DFT results

C3 Pt1 Ta4 (P63/mmc, #194) by GGA-PBEsol -> G 144.8 GPa, elastic modulus (E) 375 GPa
In2 Mg1 Sb2 (R-3m, #166) by r2SCAN+rVV10 -> G 19 GPa, elastic modulus (E) 50 GPa
MgB2C6 (P21/c) by r²SCAN -> G 99 GPa, elastic modulus (E) 241 GPa
BeSiB2N4 (Pc) by r²SCAN -> G 265 GPa, elastic modulus (E) 617 GPa
Al1 Au1 (I41/amd, #141) by r²SCAN -> G 39 GPa, elastic modulus (E) 105 GPa
SiP2O7 (silicon pyrophosphate) (C2/c, #15) by r²SCAN -> G 105 GPa, elastic modulus (E) 260 GPa
B8 H6 O15 (Aem2, #39) by r2SCAN+rVV10 -> G 109 GPa, elastic modulus (E) 244 GPa
Cr2N (dichromium nitride) (P-31m, #162) by r²SCAN -> G 134 GPa, elastic modulus (E) 321 GPa [expt.: Young's modulus = 313.8 GPa (hexagonal)]
C1 Cr1 Mn2 Si1 (Cmcm, #63) by GGA-PBEsol -> G 118 GPa, elastic modulus (E) 306 GPa
Be2 Cu1 Ga1 Se4 (I-4, #82) by r²SCAN -> G 43 GPa, elastic modulus (E) 109 GPa
Cu3GaTe4 (I-42m) by r2SCAN+rVV10 -> G 14 GPa, elastic modulus (E) 38 GPa
Co2 O6 Ta1 (P-31m, #162) by r²SCAN -> G 141 GPa, elastic modulus (E) 363 GPa
B1 Cu2 H2 Li1 O10 P2 (C2/c, #15) by r²SCAN -> G 48 GPa, elastic modulus (E) 116 GPa
MgSO4 (Cmcm) by r2SCAN+rVV10 -> G 58 GPa, elastic modulus (E) 141 GPa
In7 O18 Pa3 (P-1, #2) by r²SCAN -> G 58 GPa, elastic modulus (E) 154 GPa
Ge1 Pd6 Sn2 (Pnma, #62) by r²SCAN -> G 21 GPa, elastic modulus (E) 60 GPa
Cu3 Li1 O4 (C2/m, #12) by r2SCAN+U -> G 55 GPa, elastic modulus (E) 142 GPa
O32 Ru15 (Fmmm, #69) by r²SCAN -> G 96 GPa, elastic modulus (E) 253 GPa
Mn2FeN2 (I4/mmm) by r²SCAN -> G 104 GPa, elastic modulus (E) 252 GPa
H2 Mn1 N6 V11 (Imm2, #44) by r²SCAN -> G 121 GPa, elastic modulus (E) 301 GPa
LiCa4Ni3N4 (Pccm) by GGA-PBEsol -> G 51 GPa, elastic modulus (E) 130 GPa
Mn1 N2 Ti1 (Pna21, #33) by r²SCAN -> G 51 GPa, elastic modulus (E) 136 GPa
Cu29MgO24(AsO4)4 (P-1) by r²SCAN -> G 36 GPa, elastic modulus (E) 99 GPa
Ca2 Pb1 Se3 Sn1 Te1 (Pmmm, #47) by r²SCAN -> G 29 GPa, elastic modulus (E) 73 GPa
Al2 O5 Zr1 (P-1, #2) by r²SCAN -> G 75 GPa, elastic modulus (E) 197 GPa
Cd2 Na6 O8 (P-6m2, #187) by r2SCAN+rVV10 -> G 27 GPa, elastic modulus (E) 72 GPa
PtZnSi (F-43m) by r²SCAN -> G 14 GPa, elastic modulus (E) 42 GPa
B1 Co2 Mn1 (Cm, #8) by r²SCAN -> G 104 GPa, elastic modulus (E) 262 GPa
V2O5 (P4/nmm) by r2SCAN+U+rVV10 -> G 34 GPa, elastic modulus (E) 87 GPa
2H-niobium disulfide by r2SCAN+rVV10 -> G 33 GPa, elastic modulus (E) 81 GPa
Mn3 Ni24 Sn5 (Pm-3m, #221) by r²SCAN -> G 84 GPa, elastic modulus (E) 219 GPa
Ga1 Hg2 Li1 S4 (I-4, #82) by r2SCAN+rVV10 -> G 19 GPa, elastic modulus (E) 51 GPa